First-principles data

At the r2SCAN+rVV10 level, an unsupported 5-cation-layer (111) slab cleaved from ferroelectric o-ZrO$_2$ (Pca21) (c-axis polarization, NH-for-O substitution on both sides of the slab (2 per side, cell area 46 Å²)) (remark: not checked against measurements; sensitive to the arrangement of H) shows a vacuum level offset ΔE$_{vac}$ (positive polar face minus negative polar face) of -1.26 eV.
According to LDA on r2SCAN+rVV10 geometries, an unsupported (0001) nanosheet of 6 cation layers taken from the wurtzite polymorph of ZnO (P6_3mc) (2×2 in-plane supercell, A = 36 Å², 4 OH⁻ added to the positive termination and an equal number of H⁺ to the negative one) (remark: not checked against measurements; unsure, as the film's gap is nearly or fully closed in r2SCAN+rVV10; without spin, though a triplet is lower in r2SCAN+rVV10; some molecules are loosely bound and turn easily; sensitive to the arrangement of H) has a vacuum level offset ΔE$_{vac}$ (positive polar face minus negative polar face) of -0.18 eV.
According to LDA on r2SCAN+rVV10 geometries, a free-standing (001) film of 6 cation layers cut from polar orthorhombic (Pca21) Hf0.5Zr0.5O2 (polar axis c, Hf and Zr in alternate planes, with 2 NH3 taken up on each face per 26 Å² cell, faces named by its polarization as cut) (remark: not checked against measurements; the film left that phase as it relaxed, and what it became depends on the search; sensitive to the arrangement of H) has a vacuum level offset ΔE$_{vac}$ (positive polar face minus negative polar face) of -0.01 eV.
At the r2SCAN+rVV10 level, an unsupported 8-cation-layer (011) slab cleaved from ferroelectric o-HfO$_2$ (Pca21) (polar axis along c, 4 H$_2$O adsorbed on each surface and 1 H⁺ transferred from the positive to the negative surface per 37 Å² cell) (remark: not checked against measurements; some molecules are loosely bound and turn easily; sensitive to the arrangement of H) shows a vacuum level offset ΔE$_{vac}$ (positive polar face minus negative polar face) of 0.79 eV.